DFT results

At the RPBE at r2SCAN's lattice level, the As$_{Si}$–N$_{i}$ complex in 4H-carborundum (4H host, C1-symmetric defect of net charge +1) shows a bond length N-C (at the defect) of 1.355 Å.

According to PBEsol at r2SCAN's lattice, the C$_{O}$–N$_{O}$ complex in hafnium zirconate (HfZrO$_{4}$) (Pc) (polar orthorhombic, layer-by-layer Hf/Zr ordering on (001) planes, defect charge -1, occupying 4- and 3-coordinated O sites, C1 point symmetry) has a bond length N-C (at the defect) of 1.490 Å.

At the r2SCAN+rVV10 level, an N atom (bonded to 2 C and Al; accepting an H bond from O; one of 3 alike) of intact adsorbed Al(NEt2)3 on α-cristobalite SiO2(101) with 4.9 single silanols per nm² (coverage 0.61 per nm²) (remark: at best metastable, as a reacted form is lower) shows a bond length N-C of 1.48 Å, a bond length N-Al of 1.86 Å, a hydrogen-bond length from H to its acceptor (accepted from O) of 1.86 Å and a height above the adsorbate-free surface's top heavy atom of 1.8 Å.

At the r2SCAN+rVV10 level, an N atom (in C2H6N; bonded to 2 C, and to Ga of the surface) of the adsorbed product of the step Ti(NMe2)4 → Ti(NMe2)3* + NMe2* on bare GaAs(110) (coverage 0.74 per nm²) (remark: the product may have lower forms) shows a bond length N-C of 1.44 Å, a bond length N-Ga (to the surface) of 1.86 Å and a height above the adsorbate-free surface's top heavy atom of 1.6 Å.

At the r2SCAN+rVV10 level, an N atom (in C4H13N2Si; bonded to 2 C and Si) of the adsorbed product of the step SiH(NMe2)3 → SiH(NMe2)2* + NMe2* on clean Ge(100)-p(2×2) surface with asymmetric dimers (surface concentration Γ = 0.78 nm⁻²) (remark: the product may have lower forms) shows a bond length N-C of 1.45 Å, a bond length N-Si of 1.70 Å and a height above the adsorbate-free surface's top heavy atom of 2.9 Å.

According to r2SCAN+rVV10, an N atom (bonded to 2 C and Al) of intact adsorbed Al(NMe2)3 on CoSi$_{2}$(111) without adsorbates, its outer trilayer consisting of one Co plane between two Si planes (surface concentration Γ = 0.91 nm⁻²) has a bond length N-C of 1.44 Å, a bond length N-Al of 1.81 Å and a height above the adsorbate-free surface's top heavy atom of 3.3 Å.

According to r2SCAN+rVV10, an N atom (bonded to 2 C and Zr, and to Zr of the surface; one of 2 alike) of intact adsorbed ZrCp(NMe2)3 on hydroxylated monoclinic ZrO2(-111), with 4.5 bridging OH per nm² (coverage 0.75 per nm²) (remark: partly dissociated, with a bond stretched by over 18%; a bond of the surface opens) has a bond length N-C of 1.48 Å, a bond length N-Zr of 2.25 Å, a bond length N-Zr (to the surface) of 2.43 Å and a height above the adsorbate-free surface's top heavy atom of 1.1 Å.